Calculated properties

compound & space group & functional & result \\
\hline
CoP$_{3}$O$_{9}$ & #56 & r2SCAN+U & m*$_{DOS}$ (electrons) 20 m₀; N$_{C}$ (300 K) 2.2e+21 per cm³; energy offset of the next same-spin conduction band 0.00 eV; effective hole mass 10 m₀; hole density-of-states effective mass 11 m₀; N$_{V}$ (300 K) 9.6e+20 per cm³ \\
Ac$_{2}$MnFeO$_{6}$ & #65 & r2SCAN+U & m*$_{DOS}$ (electrons) 2.1 m₀; N$_{C}$ (300 K) 7.5e+19 per cm³; energy offset of the next same-spin conduction band 0.53 eV; effective hole mass 0.77 m₀; hole density-of-states effective mass 2.4 m₀; N$_{V}$ (300 K) 9.3e+19 per cm³ \\
Na3YCr2S6 & C2/m & r2SCAN & m*$_{DOS}$ (electrons) 8.8 m₀; N$_{C}$ (300 K) 6.6e+20 per cm³; energy offset of the next same-spin conduction band 0.03 eV; effective hole mass 8.6 m₀; hole density-of-states effective mass 11 m₀; N$_{V}$ (300 K) 8.9e+20 per cm³ \\
HfO$_{2}$ & #31 & r2SCAN & m*$_{DOS}$ (electrons) 3.9 m₀; N$_{C}$ (300 K) 1.9e+20 per cm³; energy separation between the two lowest conduction bands 1.27 eV; effective hole mass 3.0 m₀; hole density-of-states effective mass 4.7 m₀; N$_{V}$ (300 K) 2.5e+20 per cm³ \\
RuMo$_{2}$Se$_{4}$ & #2 & r2SCAN & m*$_{DOS}$ (electrons) 1.0 m₀; N$_{C}$ (300 K) 2.6e+19 per cm³; energy separation between the two lowest conduction bands 0.42 eV; effective hole mass 1.0 m₀; hole density-of-states effective mass 1.4 m₀; N$_{V}$ (300 K) 4.2e+19 per cm³ \\
cubic Cs2NaRuF6 & Fm-3m & r2SCAN & m*$_{DOS}$ (electrons) 32 m₀; N$_{C}$ (300 K) 4.5e+21 per cm³; energy offset of the next same-spin conduction band 1.35 eV; effective hole mass 30 m₀; hole density-of-states effective mass 17 m₀; N$_{V}$ (300 K) 1.7e+21 per cm³ \\
MnGaBr$_{2}$F & #123 & r2SCAN+U & m*$_{DOS}$ (electrons) 0.30 m₀; N$_{C}$ (300 K) 4.1e+18 per cm³; energy offset of the next same-spin conduction band 1.18 eV; effective hole mass 0.59 m₀; hole density-of-states effective mass 0.55 m₀; N$_{V}$ (300 K) 1e+19 per cm³ \\
Cs$_{2}$PbAt$_{2}$Cl$_{2}$ & #139 & r2SCAN+rVV10 & m*$_{DOS}$ (electrons) 0.78 m₀; N$_{C}$ (300 K) 1.7e+19 per cm³; energy separation between the two lowest conduction bands 0.00 eV; effective hole mass 0.88 m₀; hole density-of-states effective mass 1.7 m₀; N$_{V}$ (300 K) 5.6e+19 per cm³ \\